* c-elemental silicon, substitutional manganese atom (MnSi), charge 0, spin 3/2, about C3v symmetry, nucleus: Si with 4 Si at 2.33 to 2.36 Å, 3.96 Å from the atom with the most spin, mean of 3 alike: PBEsol on HSE06 geometries (remark: may be spin-contaminated; the isotropic part lacks core polarization) isotropic ²⁹Si hyperfine coupling a -8.49 MHz, axial ²⁹Si hyperfine coupling b (A∥ = a + 2b) -1.09 MHz